Computed values

bulk Janus 3R-MoSSe, 2D form, 1 layer; PBE+rVV10L; cleaving energy 0.3 J m-2
AgInI4 [P2/m], sheet, 1 layer; PBE+D3(BJ); cleaving energy 0.2 J m-2
orthorhombic MoWS₄ [Pmmn], 2D form, 1 layer; MACE-MPA-0+D3(BJ) (machine-learned potential); cleaving energy 0.5 J m-2
monoclinic CoFeO₄ [P2/m], 2D form, 1 layer; PBE+D3(BJ); cleaving energy 0.3 J m-2
trigonal CrPCl [P3m1], 2D form, 2 layers; LDA; cleaving energy 0.5 J m-2
SnMoS4 [Cm], sheet, 2 layers; PBE+D3(BJ); cleaving energy 0.5 J m-2
rhombohedral Sb₂Se₂Te [R3̄m], 2D form, 3 layers; revPBE+D3(BJ); cleaving energy 0.7 J m-2
In2PBr [Pmn21], sheet, 1 layer; LDA; cleaving energy 0.1 J m-2